crystal & system & theory & remark & result \\
\hline
amorphous SiO$_{2}$ surface at a coverage of 4.1 OH per nm² & C atom (in a molecule with no bond to the surface; bonded to 2 H, O and C; C-O 1.43 Å, C-C 1.51 Å; one of 2 alike) of intact adsorbed (3-aminopropyl)triethoxysilane, coverage 0.69 per nm² & HSE06 ΔSCF on r²SCAN+rVV10 geometries & its lab check passed, but had no case like this; one small patch, and a learned potential made the glass; the surface is metastable, as it has a lower form & core-level C 1s binding energy (from the vacuum level of the adsorbate-free surface, calibrated to one measured line) 292.54 eV \\
the reaction Ru(PhEt)* + O* → Ru(cyclo[C(CH2CH2)CHCHCHCHCH])* + OH* on Ru(10-15) & PhEt: ethylbenzene & RPBE//rev-vdW-DF2 & - & activation barrier from the separately adsorbed reactants 1.99 eV \\
wz-CoO(0001) with 5.7 bridging OH nm⁻², as a model of the native oxide on cobalt & reaction O-H* + SiMe3(NMe2) → O-SiMe3* + HNMe2 (SiMe3(NMe2) = (dimethylamino)trimethylsilane), 1.40 nm² cell, gas at 10 Pa & transition-state theory on HSE06-D3(BJ)//r²SCAN+rVV10 & r2SCAN+rVV10 missed its lab check on sticking probabilities; a lower path may exist; the saddle may be that of another motion; with estimated vibrations & log10 of the net rate per site in s⁻¹, ignoring competing reactions (150 °C) -7.9; log10 of the net rate per site in s⁻¹, ignoring competing reactions (250 °C) -6.8; log10 of the net rate per site in s⁻¹, ignoring competing reactions (350 °C) -6.1; log10 of the net rate per site in s⁻¹, ignoring competing reactions (450 °C) -5.6 \\
glassy InGaZnO$_{4}$ & O atom (neighbours Ga at 1.82 Å (which has 4 O), Zn at 1.91 Å (4 O), Zn at 2.01 Å (4 O); 3.04 Å from the defect) at an O vacancy holding one H (charge +1; as H on metal; the missing O was bonded to 1 Ga and 3 Zn; nearest metals Zn at 1.8 Å, Zn at 1.9 Å, Zn at 2.6 Å, Ga at 3.0 Å and In at 3.4 Å) & r²SCAN ΔSCF & not checked against measurements; a learned potential made the glass; without the cell's charged background, about 0.2 eV higher per unit of positive charge & core-level O 1s binding-energy shift (relative to its element's mean in the defect-free film) -0.41 eV \\
hexagonal wurtzite GaN & (0001) film at +1% biaxial strain & r²SCAN+rVV10 & - & mean Born effective charge of Ga (perpendicular to c) 2.65 e; mean Born effective charge of Ga (along c) 2.77 e; mean Born effective charge of N (perpendicular to c) -2.65 e; mean Born effective charge of N (along c) -2.77 e \\
dissociative attachment process e + CF$_{3}$CH=CF$_{2}$ → H⁻ + CF$_{3}$CCF$_{2}$ in the gas phase & parent molecule: 1,1,3,3,3-pentafluoropropene & r²SCAN-D4//ωB97X-D3(BJ) & not checked against measurements & thermochemical threshold energy at 0 K 4.14 eV \\
hydrogen-covered silicon (001)-2×1 surface containing nonrebonded SB steps & reaction SiCl4(g) + H* → SiCl3* + HCl(g) (exchange with a surface group; the two bonds swap partners) at a surface Si atom at a step's edge, 4.73 nm² cell & HSE06-D3(BJ)//r²SCAN+rVV10 & not checked against measurements & activation barrier (from the adsorbed state) 2.49 eV; transition-state energy (relative to the separated reactants) 2.05 eV; reverse barrier (from the adsorbed products) 1.73 eV; overall barrier (largest rise from any state to a later one, desorption included) 2.49 eV \\
bare Mo(110) & reaction Mo(CO)6 → Mo(CO)5* + CO* at a full inhibitor layer of 1,2,4-triazole (bound by triazole → C2H3N3*; 2.6 per nm²), 1.54 nm² cell & optB88-vdW//r²SCAN+rVV10 & not checked against measurements; the inhibitors move aside, over an unknown barrier; the top may be a constrained point on the way into the layer & transition-state energy (relative to the separated reactants) -0.38 eV; shift of the transition-state energy by the inhibitor (inhibited less uninhibited surface, each at its best site) 3.94 eV \\
3C-CSi & Li interstitial, charge +1 & DFT (PBEsol) & - & distance from Li to C (the 4 nearest C) 1.89 Å; stretching force constant between Li and C (the 4 nearest C) 4.9 eV/Å²; distance from Li to Si (the 6 nearest Si) 2.26 Å; stretching force constant between Li and Si (the 6 nearest Si) 4.8 eV/Å² \\
HfCl$_{4}$ adsorbed on the bare (111) facet of Al & coverage 0.91 per nm², intact & rev-vdW-DF2 & the same calculation in r2SCAN+rVV10 missed its lab check & adsorption energy (negative if bound) -0.93 eV \\
the reaction Ti(N(CH3)2)4(g) + 3 [Al(CH3)2Cl]2(g) + 5/2 H2(g) → Al3Ti(s) + 3 Al(CH3)Cl2(g) + 4 CH3NCH2(g) + 9 CH4(g) & - & r²SCAN+rVV10//rev-vdW-DF2 & this method missed its lab check, putting depositions too far uphill & electronic reaction energy 3.84 eV; reaction free energy with each gas at 1 bar (200 °C) -2.28 eV; reaction free energy with each gas at 1 bar (300 °C) -3.52 eV; reaction free energy with each gas at 1 bar (400 °C) -4.73 eV \\
bare α-Al2O3(0001) & C atom (bonded to 3 H and C; one of 4 alike) of intact adsorbed SiH2(NEt2)2, coverage 0.73 per nm² & PBEsol ΔSCF on r²SCAN+rVV10 geometries & not checked against measurements; partly dissociated, with a bond stretched by over 18% & core-level C 1s binding-energy shift (relative to C bonded to 3 H and C in gaseous SiH2(NEt2)2) -0.48 eV \\
rutile TiO2 & (111) film clamped to the lattice of WO2, space group C2/c & DFT-LDA & not checked against measurements & strain energy relative to the stress-free cell 110.2 meV per formula unit; mean in-plane stress (positive if tensile) 8.7 GPa; strain imposed on the film's plane through the basal lattice constant (positive if tensile) 6.77 %; strain imposed on the film's plane through lattice constant c (positive if tensile) -5.62 % \\
amorphous In-Ga mixed oxide with a molar In-to-Ga ratio of 1:5 & Ga atom (neighbours O at 1.83, 1.86, 2.02 and 2.10 Å; nearest metal Ga at 2.97 Å; 3.67 Å from the defect) at an O vacancy (charge +1; the missing O was bonded to 3 Ga; nearest metals Ga at 1.8 Å, Ga at 1.8 Å, Ga at 2.0 Å, Ga at 3.3 Å and Ga at 3.5 Å) & HSE06 on r²SCAN geometries & a learned potential made the glass; this form is never the stable one in HSE06 & net s spin on the atom (in its PAW sphere) 0.009 electrons; net p spin on the atom (in its PAW sphere) 0.007 electrons; net d spin on the atom (in its PAW sphere) 0.001 electrons \\
germanium (100)-(2×1) surface with one OH group and one hydrogen atom per dimer and the groups lined up on one side of the row & band of the antisymmetric C-H stretch of CH3 bonded to C (6 modes per cell) at the reacting site after the step O-H* + Hf(NEtMe)4 → O-Hf(NEtMe)3* + HNEtMe, 1.3 nm² cell & r²SCAN+rVV10 & the product may have lower forms & harmonic wavenumber of the band's lowest mode 3057 cm-1; harmonic wavenumber of the band's highest mode 3097 cm-1; harmonic wavenumber (as seen by a field normal to the surface) 3077 cm-1; harmonic wavenumber (as seen by a field parallel to the surface) 3092 cm-1 \\
a-HfO$_{2}$ with a surface OH coverage of 6.7 per nm² & benzaldehyde adsorbed, 1.19 nm² cell & HSE06-D3(BJ)//r²SCAN+rVV10 & not checked against measurements; one patch of a glass that a learned potential made & molecular adsorption energy (negative if bound) -1.47 eV \\
otherwise clean Si(001)-(2×1) surface & reaction GeH3* → GeH2* + H* (decomposition of an adsorbed fragment; the group's H moves to a surface Si atom that is three or more bonds from its site, and its Ge atom bonds to a surface Si atom that is two bonds from its site) at the two atoms of one dimer (Si-GeH3 and Ge-H), 2.36 nm² cell & HSE06-D3(BJ)//r²SCAN+rVV10 & r2SCAN+rVV10 missed its lab check on barriers; a bare dimer is flat rather than buckled in some state; a lower path may exist; a spin crossing wasn't calculated; a structure isn't fully relaxed; other bonds change too; the saddle covers only part of the step & activation barrier 0.89 eV \\
an O vacancy in amorphous In-Ga-Zn oxide (In:Ga:Zn = 1:4:1) & 174-atom sample no. 7 & HSE06 + transition-state theory with r²SCAN prefactors & a learned potential made the glass; not checked against measurements & activation energy of the defect's diffusivity (charge +2, 100 to 400 °C) 1.58 eV; log10 of the diffusivity's Arrhenius prefactor in cm²/s (charge +2, 100 to 400 °C) -2.7 \\
gaseous PH2I & name: iodophosphine & r²SCAN-D4//ωB97X-D3(BJ) & this method's mean absolute error is over its lab check's limit & vertical ionization energy 9.17 eV \\